First-principles data

Mo3V2Ta3 [Immm, no. 71] by HSE06 hybrid DFT -> calculated electronic band gap 0.00 eV
RbO4Br [Pnma, no. 62] by DFT (PBEsol) -> G_VRH 6.22 GPa, Young's modulus (Voigt–Reuss–Hill average) 16.31 GPa, Poisson's ratio (Voigt–Reuss–Hill average) 0.311, isotropic aggregate V_P 2.556 km/s, shear sound speed (polycrystalline) 1.340 km/s